Computed values

Formula, Symmetry, Functional, Highest phonon frequency [cm-1], Highest longitudinal phonon frequency at gamma [cm-1], Mean phonon frequency [cm-1], Debye temperature of the mean phonon frequency [K], Widest phonon gap [cm-1], Zero point energy [meV/atom]
Er2SiO4S, "Cmce, No. 64", r²SCAN, 1044, 1034, 381, 730, 285, 70.8
K3Bi3HfSe8, R-3m, r2SCAN+rVV10, 204, 204, 113, 217, 0, 21.0